Calculated properties

According to r²SCAN+rVV10, the reaction O-[C4H12NSi]* + Hf(MeCp)2Me2 → O-Hf(MeCp)2Me* + [C4H12NSi]Me (Hf(MeCp)2Me2 = dimethylbis(methylcyclopentadienyl)hafnium) at a full inhibitor layer of bis(dimethylamino)dimethylsilane (bound by SiMe2(NMe2)2 + H* → SiC4H12N* + C2H7N; 2.1 per nm²) on OH-terminated amorphous SiO₂ (4.1 OH nm⁻²) (1.45 nm² cell) (remark: not checked against measurements; one patch of a glass that a learned potential made; the slab has a lower form) has a ΔE, separated reactants → adsorbed products of 0.22 eV and a ΔE_rxn (separated reactants → separated products) of -0.19 eV.
At the r²SCAN with half a core hole level, an O atom (neighbours Zn at 2.04 Å (which has 5 O), Zn at 2.06 Å (4 O), In at 2.07 Å (5 O), In at 2.10 Å (5 O)) in a-InGaZnO₄ (low density, 5.53 g/cc) (defect-free, quenched sample 3, 1 eV broadening, energy scale calibrated to ZnO's measured peak) (remark: not checked against measurements; a learned potential made the glass) shows an O K-edge σ_abs at peak 1 of 2 of 0.94 Mb and an oxygen K-edge photoabsorption cross section at peak 2 of 2 of 1.02 Mb.
According to ωB97M(2)//PBE0-D3(BJ), the gas-phase reaction ReCl → Re + Cl (remark: a ground state's spin is unsure) has a bond-breaking enthalpy at 298 K of 305.8 kJ mol⁻¹.
According to ωB97X-D3(BJ), gaseous IrF3(NH2)⁺ (triplet, cation of: amidotrifluoroiridium) (remark: a ground state's spin is unsure) has a largest ∠F–Ir–N of 180 °.
At the r²SCAN+rVV10 on rescaled rev-vdW-DF2 geometries level, N diffusion toward the bulk at the Mo(111) surface (1.9 N atoms/nm², from its most stable site on the surface to that up to 2.15 Å deep) shows an E_a (overall, without ZPE) of 3.19 eV.
According to r²SCAN+rVV10, a single Co adatom at an A-type step on Co(0001) (remark: this method missed its lab check on metal adatoms) has an adatom adsorption energy at the lower step edge, referenced to the isolated atom (negative if bound) of -4.560 eV.
According to rev-vdW-DF2, the reaction CNH* → CN* + H* on Si/Ti-terminated C54-TiSi2(131) (axes a < b < c) (remark: this method missed its lab check) has an activation energy (E_a) relative to the adsorbed reactant state of 1.04 eV.
At the DFT (r2SCAN) level, a substrate-free layer, 1.69 nm thick, parallel to the (111) plane of cubic PtAl (P2₁3) (24 atomic layers, unlike faces with the top one Pt-terminated and cut 0.87 Å above the next Al layer) shows a geometry-optimised interlayer separation (layers 1 and 2 from the top) of 0.609 Å, a geometry-optimised interlayer separation (layers 2 and 3 from the top) of 0.817 Å and a geometry-optimised interlayer separation (layers 3 and 4 from the top) of 0.956 Å.
At the r²SCAN ΔSCF level, an O atom (neighbours Zn at 1.97 Å (which has 3 O), Ga at 1.97 Å (5 O), Zn at 2.03 Å (4 O), In at 2.19 Å (6 O); 2.66 Å from the defect) at an O vacancy holding one H (charge -1; as H on metal; the missing O was bonded to 1 Ga and 2 Zn; nearest metals Zn at 1.6 Å, Zn at 1.7 Å, Zn at 2.1 Å, Zn at 2.2 Å and Zn at 3.3 Å) in amorphous indium gallium zinc oxide with an atomic ratio of In:Ga:Zn = 1:1:4 (remark: not checked against measurements; a learned potential made the glass; it may ionize in a larger cell; metals trap two of the electrons, and in HSE06 such forms are almost never as stable as charge +1; includes a lasting rearrangement of the glass; without the cell's charged background, about 0.2 eV higher per unit of positive charge) shows an O 1s chemical shift in binding energy, referenced to the average of all O sites in the defect-free film of -0.18 eV.
According to RPBE//r²SCAN+rVV10, the etch step *Ag + *Br → AgBr(g) (the Ag is an adatom, and takes Br from the terrace) on Ag(111) bearing 0.9 terrace Br per nm² (1.15 nm² cell) (remark: not checked against measurements) has an energy of reaction with the products at infinite separation of 1.11 eV, a reaction energy with the products still adsorbed of 0.01 eV and an E_des of the gaseous product of 1.10 eV.
At the r²SCAN+rVV10//rev-vdW-DF2 level, the reaction cyclo[C(CH2CH3)(SiCl3)CHCHCHCH]* → (EtCp)* + SiCl3* on Ni/Si-terminated NiSi(010) (axes b < a < c) (remark: not checked against measurements) shows a reaction energy at infinite separation of the adsorbed species of -0.96 eV.
According to rev-vdW-DF2, Pt(MeCp)Me3 adsorbed on Ir(111), with a quarter layer of O in fcc hollows (2×2) (coverage 0.98 per nm², intact) has a d_min(C_ads-Ir_surf) of 2.28 Å.
At the hybrid DFT (HSE06) level, the C(As) defect in monoclinic As₂Te₃ (on the 4i site with 3 Te neighbours at a mean 2.67 Å) (remark: a lower state may be missing; spin-orbit coupling matters here, and is left out; this method missed its lab check) shows a (+/0) defect level above the top of the valence band of 0.47 eV and a (+/0) defect level below the bottom of the conduction band of 0.30 eV.
At the DFT (r2SCAN) level, an O atom (bonded to 1 In and 2 Ga; 2.87 Å from the defect) at interstitial H (charge -1; as H on metal; nearest metals Ga at 1.8 Å, In at 2.0 Å, In at 2.7 Å, In at 3.1 Å and In at 3.4 Å) in non-crystalline In-Ga oxide of metal composition In:Ga = 1:1 (remark: such values missed their lab check; a learned potential made the glass; usually not the lowest form at this charge; includes a lasting rearrangement of the glass) shows a ¹⁷O quadrupolar coupling constant C_Q of 5.03 MHz and a quadrupole asymmetry parameter η of 0.57.
According to DFT (r2SCAN), an In atom (bonded to 6 O; 3.48 Å from the defect) at an O vacancy holding one H (charge +1; as H on metal; the missing O was bonded to 4 In; nearest metals In at 2.1 Å, In at 2.2 Å, In at 2.6 Å, In at 3.0 Å and In at 3.5 Å) in non-crystalline In-Zn oxide of metal composition In:Zn = 2:1 (remark: such values missed their lab check, which had only other elements; a learned potential made the glass; the sign means little, as η is near 1) has a QCC C_Q for In-115 of 185 MHz and a quadrupole asymmetry parameter η of 0.92.
According to DFT (LDA), tetragonal (P42/nmc) HfO2 with Gd on 6.25% of the cation sites and compensating vacancies on 1.56% of the O sites (stress-free, one quasi-random Hf30Gd2O63 cell) (remark: the same calculation in r2SCAN+rVV10 missed its lab check) has an energy above the polar orthorhombic phase (Pca2_1) of 24.9 meV per formula unit.